Computed values

## MnIn2S2Se2 [Cm], Bi substituting for Mn, 1 in 4
DFT (PBEsol) results
unit-cell edge length a: 6.949 Å
lattice parameter b: 4.079 Å
c: 12.61 Å
mean dopant-site bond length (CN = 5): 2.803 Å
change in cell volume per atom: 5.966 %